Simulation summary

| Formula | Case | Method | Remark | Result |
|---|---|---|---|---|
| bare Ru(0001) | reaction Ru(PhEt)(Et-chd) → Ru(PhEt)* + Et-chd* (Ru(PhEt)(Et-chd) = (1-ethyl-1,4-cyclohexadiene)(ethylbenzene)ruthenium) at a full inhibitor layer of acetic acid (bound by AcOH → C2H3O2* + ½ H2; 7.6 per nm²), less one molecule per cell,, 1.57 nm² cell, gas at 10 Pa | transition-state theory on rev-vdW-DF2//r²SCAN+rVV10 | not checked against measurements; a surface atom is drawn up, over an unknown barrier; from a constrained structure, not a true saddle; its electronic state is in doubt; the final products' energy is unknown; with estimated vibrations | log10 of the net rate per site in s⁻¹ at 150 °C, ignoring competing reactions -87.1; log10 of the net rate per site in s⁻¹ at 250 °C, ignoring competing reactions -70.5; log10 of the net rate per site in s⁻¹ at 350 °C, ignoring competing reactions -59.2 |
| TiN(100) (clean surface) | reaction [C4H9O3P]H* + MoO2Cl2 → [C4H9O3P]MoO2Cl* + HCl at a full inhibitor layer of butylphosphonic acid (bound by BuPO3H2 → PC4H10O3* + ½ H2; 5.6 per nm²), less one molecule per cell,, cell footprint 1.78 nm², gas pressure set to 10 Pa | transition-state theory on optB88-vdW//r²SCAN+rVV10 | not checked against measurements; from a constrained structure, not a true saddle; the adsorbed precursor is ionized, so this holds only at about one per cell; the top may be a constrained point on the way into the layer; with estimated vibrations | log10 of the net rate per site in s⁻¹ at 250 °C, ignoring competing reactions -1.3; log10 of the net rate per site in s⁻¹ at 400 °C, ignoring competing reactions -1.4; log10 of the net rate per site in s⁻¹ at 550 °C, ignoring competing reactions -1.4 |